[HSE] O dangling bond (backed by one Si) with added F near the interface of SiO2 on Si0.75Ge0.25(001) strained to Si, 5.4 Å deep in a-SiO2, measured from interface 1 (remark: one site in one model; the site was built around H, so may be tight; a lower structure may be missing; the passivant doesn't stay bonded at the defect; the defect moves or rebonds away from this site; not checked against measurements): fluorine binding energy relative to the interstitial 5.3 Å inside amorphous SiO2, with the Fermi level at the Si0.75Ge0.25 valence band maximum (positive if bound) = -0.38 eV, F binding energy (positive if bound) relative to interstitial F 5.3 Å into amorphous SiO2, Fermi level at mid-gap of Si0.75Ge0.25 = -0.84 eV, Eb,F (positive if bound) w.r.t. interstitial F 5.3 Å into amorphous SiO2 at EF = EC(Si0.75Ge0.25) = -1.30 eV